{"compound": "Zn2PCl", "space_group": "P3m1, #156", "system": "under biaxial strain of +3% in the (0001) plane", "method": "r²SCAN+D3(BJ)", "strain energy per atom [meV atom⁻¹]": 16.71, "mean in-plane stress σ∥ (positive = tensile) [GPa]": 3.995}
{"compound": "MoWO6", "space_group": "P4mm", "method": "HSE03", "calculated Eg (direct) [eV]": 0.986}
{"compound": "HfTi2O6 (hafnium titanium oxide)", "space_group": "C222, #21", "system": "at 4 gigapascals", "method": "GGA-PBE", "calculated energy band gap [eV]": 3.93}
{"compound": "AlBSb2", "space_group": "C2/m, #12", "method": "PET-OMAD-S (machine-learned potential)", "remark": "doubtful: it includes the strain energy of another functional's geometry", "formation energy from the elements [eV/atom]": 0.35}
{"compound": "In5P3As2", "space_group": "R3m, #160", "method": "GGA-PBEsol", "formation energy from the elements [eV/atom]": -0.19}
{"compound": "In2AuAlSb4 (indium gold aluminum antimonide)", "space_group": "P-4m2, #115", "method": "GGA-PBE", "density ρ [g/cm^3]": 5.891, "⟨dNN⟩ [Å]": 2.749, "unit-cell parameter a [Å]": 4.508, "lattice constant c [Å]": 13.05, "Au-site bond length averaged over the 4 nearest neighbours [Å]": 2.714}
{"compound": "In5GaN6 (indium gallium nitride)", "space_group": "Pmm2, #25", "method": "r2SCAN meta-GGA", "isotropic shear modulus μ (Hill approximation) [GPa]": 61.02, "polycrystalline Young's modulus (Hill) [GPa]": 160.6, "Poisson's ratio from the Hill-averaged bulk and shear moduli": 0.316, "theoretical Vickers hardness (Hv, empirical model) [GPa]": 9.214, "longitudinal sound velocity vl (polycrystalline) [km/s]": 5.781, "S-wave velocity of the polycrystalline material [km/s]": 2.998}
{"compound": "Cs4Cr2S5 (cesium chromium sulfide)", "space_group": "Cm, #8", "method": "optB88-vdW", "remark": "doubtful: it includes the strain energy of another functional's geometry", "formation energy from the elements [eV/atom]": -1.01}
{"compound": "W12TaMo", "space_group": "P-1", "method": "GFN1-xTB (tight binding)", "V/N [Å³ per atom]": 16.8}
{"compound": "PdZnAl4", "space_group": "I422", "system": "+1.2% biaxial strain in the (100) plane", "method": "PET-OMat-S (machine-learned potential)", "strain energy per atom [meV atom⁻¹]": 1.704, "mean in-plane stress σ∥ (positive = tensile) [GPa]": 1.340}
{"compound": "BiSbO4", "space_group": "P-4m2", "method": "GGA-PBEsol", "electronic DOS in a window of about ±0.2 eV centered on the Fermi energy [states/eV per atom]": 0.267}
{"compound": "WS2", "system": "sheet", "method": "GGA-PBE", "E_vac − E_CBM [eV]": 3.91}